Calculated properties

At the PBEsol level, orthorhombic AlNb3 [Immm] (same cell size and shape as Mo3Al) shows a density of states within about 0.2 eV of the Fermi level of 0.970 states/eV per atom, a mean Fermi velocity of 3.532 10⁵ m/s, a Drude plasma energy (mean over directions) of 5.487 eV and a resistivity times mean free path, ρλ (mean over directions) of 7.057 10⁻¹⁶ Ω m².
According to PBE, SrRh2 [Fd-3m] has a density of states within about 0.2 eV of the Fermi level of 1.185 states/eV per atom.
At the r2SCAN level, tetragonal AlCuPt2 [P4/mmm] shows a density of states within about 0.2 eV of the Fermi level of 0.188 states/eV per atom and a mean Fermi velocity of 6.707 10⁵ m/s.
According to PBE, tetragonal CoSc2 [I4/mcm] (same cell size and shape as Ta2Co) has a density of states within about 0.2 eV of the Fermi level of 1.204 states/eV per atom.
At the r2SCAN level, Li3In2 [R-3m] shows a density of states within about 0.2 eV of the Fermi level of 0.197 states/eV per atom, a Drude plasma energy (mean over directions) of 5.582 eV, a Drude plasma energy (in the basal plane) of 5.934 eV, a Drude plasma energy (along c) of 4.800 eV, a resistivity times mean free path, ρλ (mean over directions) of 16.75 10⁻¹⁶ Ω m² and a resistivity times mean free path, ρλ (in the basal plane) of 14.91 10⁻¹⁶ Ω m².
According to r2SCAN, B20 PtAl [P213] (at 6 GPa) has a density of states within about 0.2 eV of the Fermi level of 0.148 states/eV per atom.
At the TPSS level, tetragonal Co2IrTa [P4/mmm] shows a density of states within about 0.2 eV of the Fermi level of 0.716 states/eV per atom and a mean Fermi velocity of 3.242 10⁵ m/s.
According to revPBE, hexagonal TaP2 [P6/mmm] has a density of states within about 0.2 eV of the Fermi level of 0.621 states/eV per atom, a mean Fermi velocity of 7.170 10⁵ m/s, a Drude plasma energy (mean over directions) of 9.228 eV, a Drude plasma energy (in the basal plane) of 9.056 eV, a Drude plasma energy (along c) of 9.564 eV and a resistivity times mean free path, ρλ (mean over directions) of 5.423 10⁻¹⁶ Ω m².
According to PBEsol, TaSbS2 [P-6m2] has a density of states within about 0.2 eV of the Fermi level of 0.297 states/eV per atom.
At the LDA level, In [Cmce] shows a density of states within about 0.2 eV of the Fermi level of 0.251 states/eV per atom and a mean Fermi velocity of 6.998 10⁵ m/s.
At the PBEsol level, trigonal NbTaC [P3m1] shows a density of states within about 0.2 eV of the Fermi level of 0.301 states/eV per atom, a shear modulus (Hill average) of 128.2 GPa, a Young's modulus (Hill average) of 329.1 GPa, an elastic constant C11 of 464.5 GPa, an elastic constant C12 of 158.5 GPa and an elastic constant C13 of 137.9 GPa.
At the rev-vdW-DF2 level, A15 W3Si [Pm-3n] shows a density of states within about 0.2 eV of the Fermi level of 0.436 states/eV per atom.